Co₆VSi (P4/mmm, no. 123) was studied in r²SCAN, where its site-resolved magnetic moment (V) equals -1.33 μB and its site-resolved magnetic moment (Si) equals -0.04 μB.
Al₂AuIr₂NiTi₂ (P4̄m2, no. 115) was studied in r²SCAN, where its site-resolved magnetic moment (Ti) equals 0.14 μB and its site-resolved magnetic moment (Ni) equals 0.57 μB.
Within r2SCAN+U, CoZnCaF₆ (P3̄1c, no. 163) is found to have a site-resolved magnetic moment (Co) of 2.65 μB.
Within r²SCAN, AuSc₆Sb₂ (P6̄2m, no. 189) is found to have a site-resolved magnetic moment (Au) of 0.09 μB and a site-resolved magnetic moment (Sb) of -0.04 μB.
Mn₂TiHf (P4/mmm, no. 123) was studied in r²SCAN, where its site-resolved magnetic moment (Hf) equals -0.43 μB, its site-resolved magnetic moment (Ti) equals -1.19 μB and its site-resolved magnetic moment (Mn) equals 3.04 μB.
Within r²SCAN, Am₆NpO₁₂ (R3̄, no. 148) is found to have a site-resolved magnetic moment (Np) of 1.57 μB and a site-resolved magnetic moment (Am) of 5.29 μB.
Within r²SCAN, V₂PuPbO₈ (C2/m, no. 12) is found to have a site-resolved magnetic moment (Pu) of 3.50 μB.
Within r²SCAN, CuCeSe₂ (P2₁/c, no. 14) is found to have a site-resolved magnetic moment (Ce) of 1.00 μB.